{"formula": "HCl on IrSi(011) (axes b < a < c), Si termination, precovered with 10.2 P per nm²", "case": "1.57 nm² surface supercell", "xc": "r2SCAN+rVV10//rev-vdW-DF2", "remark": "the same calculation in rev-vdW-DF2 missed its lab check on clean surfaces", "chemisorption or physisorption energy (negative if bound) [eV]": -0.28, "ΔΔE_ads vs. clean surface (positive = weaker binding) [eV]": 0.11}
{"formula": "H₂ on Al/Ir-terminated IrAl(110) in the presence of preadsorbed hydrogen (11.7 × 10¹⁴ atoms/cm²)", "case": "1.02 nm² surface supercell", "xc": "optB88-vdW//rev-vdW-DF2", "remark": "the same calculation in rev-vdW-DF2 missed its lab check on clean surfaces", "chemisorption or physisorption energy (negative if bound) [eV]": -0.08}
{"formula": "AlH₃ adsorbate on D0₂₃-type ZrAl₃(110), Al termination", "xc": "RPBE//rev-vdW-DF2", "remark": "the same calculation in rev-vdW-DF2 missed its lab check", "chemisorption or physisorption energy (negative if bound) [eV]": -1.83, "ΔE_form with Al(s) and H₂(g) as reference states [eV]": -0.53}
{"formula": "I/NiSi₂(111) (adatom, Si-terminated surface, preadsorbed Cl at 8.7 nm⁻²)", "case": "1.15 nm² surface supercell", "xc": "optB88-vdW//rev-vdW-DF2", "remark": "the same calculation in rev-vdW-DF2 missed its lab check on clean surfaces; the surface itself rearranges; the layer rearranges into a higher form than its reference, and a lower one may exist", "chemisorption or physisorption energy (negative if bound) [eV]": -1.24, "ΔΔE_ads vs. clean surface (positive = weaker binding) [eV]": 1.29}
{"formula": "H₂ adsorbate on the NiAl(110) slab with mixed Al–Ni termination and a pre-existing adlayer of 4.3 N(CH₃)₂ units per nm²", "case": "0.94 nm² surface supercell", "xc": "optB88-vdW//rev-vdW-DF2", "remark": "the same calculation in rev-vdW-DF2 missed its lab check on clean surfaces", "chemisorption or physisorption energy (negative if bound) [eV]": -0.09, "ΔΔE_ads vs. clean surface (positive = weaker binding) [eV]": -0.03}
{"formula": "O₃ adsorbed on the MeCp-precovered Rh(211) surface (1.7 MeCp/nm²)", "case": "1.78 nm² surface supercell", "xc": "r2SCAN+rVV10//rev-vdW-DF2", "remark": "the same calculation in rev-vdW-DF2 missed its lab check on clean surfaces; an adsorbed state may be short-lived; it may split as it lands; the layer has a lower arrangement that the search missed; the slab's lower magnetic state isn't used", "chemisorption or physisorption energy (negative if bound) [eV]": -3.64}
{"formula": "atomic F adsorbed on Al/Cu-terminated θ-CuAl2(101)", "xc": "optB88-vdW//rev-vdW-DF2", "remark": "the same calculation in rev-vdW-DF2 missed its lab check", "chemisorption or physisorption energy (negative if bound) [eV]": -5.45, "energy of formation from HF(g) and H₂(g) [eV]": -1.66}
{"formula": "B₂H₆ adsorption complex on clean Pd(111)", "case": "molecular adsorption, coverage 0.95 nm⁻²", "xc": "RPBE", "remark": "the same calculation in r2SCAN+rVV10 missed its lab check; at best metastable, as a reacted form is lower in r2SCAN+rVV10", "E_slab+ads − E_slab − E_ads,free [eV]": 0.10}
{"formula": "(CH₃)₂NNH₂ on Cl/Ir(111) at an Cl precoverage of 7.8 atoms/nm²", "case": "1.03 nm² surface supercell", "xc": "RPBE//rev-vdW-DF2", "remark": "the same calculation in rev-vdW-DF2 missed its lab check on clean surfaces; the search may have missed a lower arrangement of the layer", "chemisorption or physisorption energy (negative if bound) [eV]": 0.64, "ΔΔE_ads vs. clean surface (positive = weaker binding) [eV]": 1.11}
{"formula": "atomic Cl adsorbed on Co/Si-terminated CoSi(100) precovered with 1.9 (EtCp) per nm²", "case": "1.56 nm² surface supercell", "xc": "RPBE//rev-vdW-DF2", "remark": "the same calculation in rev-vdW-DF2 missed its lab check on clean surfaces", "chemisorption or physisorption energy (negative if bound) [eV]": -3.11}
{"formula": "NH3 adsorbed on Ru(0001) precovered with 5.9 C2H5 per nm²", "case": "1.02 nm² cell", "xc": "RPBE//rev-vdW-DF2", "remark": "the same calculation in rev-vdW-DF2 missed its lab check on clean surfaces", "chemisorption or physisorption energy (negative if bound) [eV]": 0.19, "ΔΔE_ads vs. clean surface (positive = weaker binding) [eV]": 0.84}
{"formula": "N₂H₄ on the bare GaAs(110) surface", "case": "molecular adsorption, coverage 0.74 nm⁻²", "xc": "RPBE-D3//r2SCAN+rVV10", "remark": "the same calculation in r2SCAN+rVV10 missed its lab check", "E_slab+ads − E_slab − E_ads,free [eV]": -1.18}
{"formula": "surface species SiCl₃N(C(CH₃)(NCH₃))(CH₃) on mixed-terminated (Co/Si) CoSi₂(110)", "xc": "optB88-vdW//rev-vdW-DF2", "remark": "the same calculation in rev-vdW-DF2 missed its lab check; a lower, chelated state may have been missed", "chemisorption or physisorption energy (negative if bound) [eV]": -0.87, "formation energy with gas-phase CH₄, NH₃, SiH₄, HCl and H₂ molecules as reference [eV]": 0.44}
{"formula": "CO₂ on GaN(0001) terminated by a 3:1 mix of OH and H₂O on the top Ga atoms", "case": "molecular adsorption, coverage 0.95 nm⁻²", "xc": "RPBE-D3//r2SCAN+rVV10", "remark": "not checked against measurements; the slab has an unscreened polarization field; the surface is metastable, as it has a lower form; at best metastable, as a reacted form is lower in r2SCAN+rVV10", "E_slab+ads − E_slab − E_ads,free [eV]": -0.23}
{"formula": "Hf(NMe2)4 adsorbed on amorphous Ta2O5 with 4.7 OH per nm²", "case": "coverage 0.79 per nm², intact", "xc": "RPBE-D3//r2SCAN+rVV10", "remark": "not checked against measurements; one small patch, and a learned potential made the glass; the surface is metastable, as it has a lower form; at best metastable, as a reacted form is lower in r2SCAN+rVV10", "E_slab+ads − E_slab − E_ads,free [eV]": -1.91}
{"formula": "RuCp2 adsorbed on bare amorphous Al2O3", "case": "molecular adsorption, coverage 0.90 nm⁻²", "xc": "ωB97M-V//r2SCAN+rVV10", "remark": "not checked against measurements; one small patch, and a learned potential made the glass; a bond of the surface opens", "E_slab+ads − E_slab − E_ads,free [eV]": -1.28}
{"formula": "pyridine adsorbed on AlN(0001), with three F for every four top Al atoms", "case": "coverage 1.00 per nm², intact", "xc": "RPBE-D3//r2SCAN+rVV10", "remark": "not checked against measurements; the slab has an unscreened polarization field; a bond of the surface opens", "E_slab+ads − E_slab − E_ads,free [eV]": -2.17}
{"formula": "H2O adsorbed on Mo(321) precovered with 1.8 acac per nm²", "case": "1.67 nm² cell, acac: acetylacetonate", "xc": "rev-vdW-DF2", "remark": "this method missed its lab check on clean surfaces; the layer has a lower arrangement that the search missed", "chemisorption or physisorption energy (negative if bound) [eV]": -0.83}
{"formula": "SiMeCl3 adsorbed on Si(111), with one H on each top Si atom", "case": "molecular adsorption, coverage 0.87 nm⁻²", "xc": "rev-vdW-DF2//r2SCAN+rVV10", "remark": "not checked against measurements", "E_slab+ads − E_slab − E_ads,free [eV]": -0.29}
{"formula": "atomic I adsorbed on Si-terminated C54-TiSi2(111) precovered with 3.9 (Cp) per nm²", "case": "1.82 nm² surface supercell", "xc": "r2SCAN+rVV10//rev-vdW-DF2", "remark": "the same calculation in rev-vdW-DF2 missed its lab check on clean surfaces; the surface itself rearranges; the layer has a lower arrangement that the search missed", "chemisorption or physisorption energy (negative if bound) [eV]": -2.01}
{"formula": "hydroxylated β-Ga₂O₃(010) (5.8 terminal + 5.8 bridging OH per nm²) with adsorbed N₂", "case": "molecular adsorption, coverage 0.73 nm⁻²", "xc": "r2SCAN+rVV10", "remark": "not checked against measurements", "E_slab+ads − E_slab − E_ads,free [eV]": -0.20}
{"formula": "SiH₄ on δ-Ni₂Si(100) in the b < a < c setting, Ni-terminated, precovered with Cl (5.7 nm⁻²)", "case": "1.05 nm² surface supercell", "xc": "rev-vdW-DF2", "remark": "this method missed its lab check on clean surfaces", "chemisorption or physisorption energy (negative if bound) [eV]": -1.42, "ΔΔE_ads vs. clean surface (positive = weaker binding) [eV]": 0.27}
{"formula": "SiMe3(NMe2) adsorbed on bare WC(0001), ending in W", "case": "molecular adsorption, coverage 1.14 nm⁻²", "xc": "rev-vdW-DF2", "remark": "the same calculation in r2SCAN+rVV10 missed its lab check; at best metastable, as a reacted form is lower in r2SCAN+rVV10", "E_slab+ads − E_slab − E_ads,free [eV]": -1.15}
{"formula": "atomic N adsorbed on bare zinc-blende ZnS(110)", "case": "coverage 0.82 per nm²", "xc": "RPBE-D3//r2SCAN+rVV10", "remark": "the same calculation in r2SCAN+rVV10 missed its lab check; a bond of the surface opens", "E_slab+ads − E_slab − E_ads,free [eV]": -2.25, "E_ads (vs. ½ N₂) [eV]": 2.81}